{"compound": "ordered Hf0.5Zr0.5O2", "space_group": "#7", "system": "N_O–Sc_Hf pair, polar orthorhombic phase, Hf and Zr in alternate (001) planes, charge +1, spin 1/2, on the O site with 2 Hf and 1 Zr at a mean 2.11 Å, about C1 symmetry, nucleus: Zr with 6 O at 2.04 to 2.24 Å and 1 N at 2.21 Å, 2.21 Å from the atom with the most spin", "method": "HSE06", "⁹¹Zr quadrupole coupling constant C_Q [MHz]": 25.7, "electric field gradient asymmetry parameter": 0.58, "∫(ρ↑ − ρ↓) dV over the atom's Voronoi cell [electrons]": -0.009, "s-orbital spin population in the atom's PAW sphere [electrons]": -0.002, "d-orbital spin population in the atom's PAW sphere [electrons]": -0.008}
{"compound": "baddeleyite (ZrO2)", "system": "Al_Zr–V_O pair, charge +2, spin 1/2, on the O site with 3 Zr at a mean 2.09 Å, about C1 symmetry, nucleus: Zr with 7 O at 2.04 to 2.28 Å, 4.73 Å from the atom with the most spin", "method": "DD-PBE0 on HSE06 geometries", "⁹¹Zr quadrupole coupling constant C_Q [MHz]": -27.1, "∫(ρ↑ − ρ↓) dV over the atom's Voronoi cell [electrons]": 0.002}